With DD-RSH-CAM with spin-orbit coupling, we obtain for Ag2 Be1 Se4 Si1 (I-4, No. 82) a theoretical excess of the smallest direct bandgap over the fundamental bandgap at the DD-RSH-CAM level of 0.01 eV.